Computed values

intermediate minimum on the reaction profile for Sn–O scission by the Cl⁻ anion in the water-solvated SnO2 model cluster Sn(OH)3-OSn(OH)3, 3 further explicit waters, etchant at 1 mol/L, a path on which the metal first binds the new group; at this point: with the bond whole and a new group other than water on the metal by ωB97M-V/SMD//B3LYP-D4 → WBI(Sn–O_leaving) 0.40, IAO charge on the central Sn atom 1.83 e, IAO atomic charge on the departing O atom -0.86 e, Wiberg bond index of the newly formed Sn–Cl bond 0.60
gaseous PtF6⁺, quartet, cation of: platinum hexafluoride by r²SCAN-D4//ωB97X-D3(BJ) (remark: the doublet is spin-contaminated, so the true gap may differ much) → doublet-state electronic energy with respect to the quartet state 0.29 eV
HfF4 bulk phase [C2/c], etch reaction HfF4(s) + 2 H(Me2amd)(g) → HfF2(Me2amd)2(g) + 2 HF(g) (Me2amd = N,N'-dimethylacetamidinate) by r²SCAN+rVV10 → overall reaction energy, normalised to the number of atoms removed 3.37 eV
amorphous multicomponent oxide with In, Ga and Zn cations in a mole ratio of 4:2:3, O atom (bonded to 2 In and 2 Zn; to 2 In and 1 Zn without the defect; 2.73 Å from the defect) at interstitial H (charge -1; as H on metal; nearest metals Zn at 1.6 Å, In at 1.9 Å, In at 2.4 Å, In at 3.1 Å and In at 3.2 Å) by r²SCAN (remark: such values missed their lab check; a learned potential made the glass; usually not the lowest form at this charge; includes a lasting rearrangement of the glass) → C_Q(¹⁷O) 1.94 MHz, quadrupolar asymmetry 0.55
the gas-phase dissociative electron attachment e⁻ + HfCpBr3 → HfBr3⁻ + Cp by r²SCAN-D4//ωB97X-D3(BJ) (remark: not checked against measurements) → 0 K thermochemical threshold energy 3.12 eV
reaction MoH2Cp2* → MoH2(Cp)* + (Cp)* on Mo(110) precovered with 1.7 (Cp) per nm², lateral cell area: 1.75 nm² by r²SCAN+rVV10//rev-vdW-DF2 (remark: the same calculation in rev-vdW-DF2 missed its lab check on clean surfaces' barriers; the barrier may be far too high, as the path may not begin at the reactant's lowest pose; the clean surface was searched harder than the layer; the clean surface's value is doubtful) → difference in gas-referenced transition-state energy between the covered and clean surfaces (covered − clean) 1.19 eV
amorphous HfO2 surface bearing 6.7 OH groups per nm², reaction O-H* + HfCp2Cl2 → O-Hf(C5H5)Cl2* + CpH (HfCp2Cl2 = dichlorobis(cyclopentadienyl)hafnium) at a full inhibitor layer of aniline (bound by aniline + OH* → C6H6N* + H2O; 4.2 per nm²), slab cell with a surface area of 1.19 nm² by ωB97M-V//r²SCAN+rVV10 (remark: not checked against measurements; from a constrained structure, not a true saddle; one patch of a glass that a learned potential made) → ΔETS (vs. separated reactants) 4.72 eV, energy barrier with respect to the adsorbed state 5.58 eV, inhibitor-induced shift in transition-state energy (inhibited minus uninhibited surface, each at its best site) 5.38 eV
isolated Be⁰–In⁰ atom pair, head-on approach along the lowest potential curve found, at the stated c.m. energy by scalar-relativistic CCSD(T) (remark: not checked against measurements) → internuclear separation at closest approach for E = 1 eV 1.940 Å, internuclear separation at closest approach for E = 3 eV 1.716 Å, internuclear separation at closest approach for E = 10 eV 1.382 Å, internuclear separation at closest approach for E = 30 eV 1.079 Å, internuclear separation at closest approach for E = 100 eV 0.798 Å, internuclear separation at closest approach for E = 300 eV 0.577 Å
the reaction Al(CH3CH(CH2)CH3)2* → Al(CH3CH(CH2)CH3)* + CH3CH(CH2)CH3* on Al-terminated θ-CuAl2(001) by optB88-vdW//rev-vdW-DF2 (remark: the same calculation in rev-vdW-DF2 missed its lab check) → forward activation barrier from the adsorbed reactant 0.28 eV
oxygen-deficient antipolar Pbca ZrO2 with cation fractions of 12.5% Al and 6.25% Si compensated by vacancies at 3.12% of the oxygen positions, σ = 0, single SQS configuration, Zr26Al4Si2O62 by GGA-PBEsol (remark: not checked against measurements) → shortest edge length of the pseudo-cubic unit cell 4.989 Å, pseudocubic lattice parameter bpc, with apc ≤ bpc ≤ cpc 5.040 Å, largest pseudocubic lattice parameter 5.137 Å
Mo-O bond breaking by H2O in the water-solvated MoO2(OH)-OMoO2OH cluster model of MoO3, hydrolysis in pure water, 3 additional explicit water molecules by LC-ωPBE-D3(BJ)/SMD//B3LYP-D4 (remark: this method missed its lab check; the change with temperature is unreliable; rough, as its top isn't a saddle; the metal has fewer neighbors than in many solids, so may react far more easily than its film; the metal may hold too few waters; ωB97M-V's barriers on metals are below measured ones; forms with a further bridge, which can be much lower, were left out) → log10 of the reaction rate per bond in 1/s from the Eyring equation for pure water at 80 °C 8.0, log10 of the reaction rate per bond in 1/s from the Eyring equation for pure water at 160 °C 6.9
bare (100) face of TiN, tetrakis(dimethylamido)zirconium adsorbed on a full inhibitor layer of butanethiol (bound by BuSH → C4H9S* + ½ H2; 5.6 per nm²), less one molecule per cell,, slab cell with a surface area of 1.78 nm² by r²SCAN+rVV10 (remark: its electronic state is in doubt; the reference layer relaxed to a lower form) → closest approach of the molecule's N to any inhibitor H atom 2.60 Å, height of the precursor's Zr relative to the undisturbed layer's topmost non-H atom 3.2 Å, Q_Bader(adsorbate) 0.02 e
Ti substituting for Ru at the coincidence interface of RuAl(110) with Ti-terminated TiN(111), one solute atom per 1.64 nm², with TiN strained 1.7% and -1.2% to fit a 13:21 surface-cell match at 11.3° rotation by RPBE (remark: the same calculation in r2SCAN missed its lab check; an idealized interface, with no sites tried inside the TiN; the conductor would break within itself first) → ΔW_sep per solute atom (Rice-Wang), solute on the RuAl fracture surface, negative for embrittlement -0.83 eV
amorphous multicomponent oxide with In, Ga and Zn cations in a mole ratio of 2:1:1, O atom (bonded to 2 In, 1 Ga and 1 Zn; 2.76 Å from the defect) at interstitial H (charge -1; as H on metal; nearest metals In at 1.8 Å, In at 2.3 Å, Zn at 2.4 Å, Zn at 3.0 Å and Zn at 3.1 Å) by HSE06 on r²SCAN geometries (remark: such values missed their lab check; a learned potential made the glass; usually not the lowest form at this charge) → C_Q(¹⁷O) -3.33 MHz
step with initial state cyclo[C(C(C)(CH3))CHCHC(CH2)CHCH]* and final state cyclo[C(C(C)(CH3))CHCHC(CH)CHCH]* + H* on Ru (10-11) by RPBE//rev-vdW-DF2 → forward activation barrier from the adsorbed reactant 0.58 eV
H atom transfer from adsorbed CH3CH2CH2C to the Si-terminated C54-TiSi2(111) surface, leaving CH3CH2CHC* by harmonic transition-state theory on optB88-vdW//rev-vdW-DF2 (remark: the same calculation in rev-vdW-DF2 missed its lab check on barriers) → log10 of the rate constant of the forward reaction in s⁻¹ at 200 °C 6.8, log10 of the rate constant of the forward reaction in s⁻¹ at 300 °C 7.9, log10 of the rate constant of the forward reaction in s⁻¹ at 400 °C 8.6, log10(k_rev/s⁻¹) at 300 °C, per site at unit coverages 8.0
In–N bond rupture by aqueous HF attack on the [In(OH)3–NH2]⁻ cluster used to model InN in alkali, explicit solvation by 3 further H2O, 1 mol dm⁻³ etchant, mechanism in which the metal first coordinates the new ligand by LC-ωPBE-D3(BJ)/SMD//B3LYP-D4 (remark: this method missed its lab check; the metal has fewer neighbors than in many solids, so may react far more easily than its film; the metal may hold too few waters; ωB97M-V's barriers on metals are below measured ones) → Gibbs free energy barrier at 25 °C (largest rise from the reactants or any preceding minimum) 39.8 kJ mol⁻¹, common logarithm of the transition-state theory (TST) rate per bond per second in 1 molar etchant at 25 °C 5.8
the gas-phase dissociative ionization e⁻ + HfCl4(NHMe2) → HfCl3(NHMe2)⁺ + Cl + 2 e⁻ by PBE0-D3(BJ)//ωB97X-D3(BJ) (remark: not checked against measurements) → 0 K thermochemical threshold energy 10.59 eV
a-InGaZnO4, Ga atom (bonded to 5 O at 1.85 to 2.05 Å), defect-free, melt-quenched sample 7 by r²SCAN (remark: such values missed their lab check; a learned potential made the glass) → ⁷¹Ga NMR quadrupolar coupling parameter C_Q 16.3 MHz, quadrupolar asymmetry 0.86
dissociation of cyclic CH(SiCl2)CHCHCHCH* into (Cp)* + SiCl2* on Ni/Si-terminated NiSi(111) by rev-vdW-DF2 (remark: this method missed its lab check; the barrier may be too low, as DFT didn't follow the whole path) → forward activation barrier from the adsorbed reactant 0.56 eV
BN (boron nitride) [F-43m], substitutional S on the N site, charge +1, atom: N with 4 B at 1.53 to 1.58 Å, 2.6 Å from the defect by r²SCAN → ground-state q_Bader(N) -2.18 e, defect-induced change in the Bader charge on nitrogen 0.01 e
gaseous WI6⁺, doublet, rearranged, cation of: tungsten hexaiodide by ωB97X-D3(BJ) → E_ZPE 0.114 eV, lowest harmonic vibrational wavenumber 16 1/cm, highest harmonic frequency ω_max 261 1/cm
amorphous In2O3, O atom (of a hydroxyl; neighbours In at 2.23 Å (which has 6 O), In at 2.26 Å (6 O), In at 2.29 Å (6 O); H at 0.973 Å; 0.97 Å from the defect) at interstitial H (charge -1; as a hydroxyl; nearest metals In at 2.7 Å, In at 2.9 Å, In at 2.9 Å, In at 3.0 Å and In at 3.2 Å) by HSE06 on r²SCAN geometries (remark: such values missed their lab check; a learned potential made the glass; the structure isn't a minimum in HSE06; it may ionize in a larger cell; metals trap two of the electrons, and in HSE06 such forms are almost never as stable as charge +1; includes a lasting rearrangement of the glass) → C_Q(¹⁷O) -5.70 MHz, quadrupolar asymmetry 0.05
gadolinium-doped HfO2 in the polar Pca2_1 phase, Gd on 6.25% of cation sites with compensating V_O on 1.56% of O sites, film orientation (111), +3% biaxial strain, Hf30Gd2O63 simulation cell, one quasi-random structure by LDA (remark: not checked against measurements) → lattice constant a 5.257 Å, b-axis lattice constant 5.063 Å, c-axis length 5.075 Å